Simulation summary

r2SCAN gives Ba₂Pd₃PtIn₄ (#115) a bandgap calculated with spin–orbit coupling (SOC) of 0.00 eV.

r2SCAN+rVV10 shifted to the HSE06 gap predicts that NaAg₂SeCl₈ (#10) has a computed absorption onset energy minus bandgap of 0.04 eV, an E_onset (direct absorption, α = 10/μm) of 0.53 eV, an α_direct at λ = 589 nm of 17 per μm and an ideal solar cell efficiency η (thickness L = 0.5 μm, direct absorption) of 11.5 %.

r2SCAN gives Ti₅Mn₄In (#123) a logarithmic volume derivative of the magnetic moment of 6.00 and a bulk modulus of 98.7 GPa.

r2SCAN+rVV10 gives YPSe₃S (#2) an absolute value of the nuclear quadrupole coupling constant of sulfur of 30.4 MHz and a maximum sulfur nuclear quadrupole resonance (NQR) frequency of 15.2 MHz.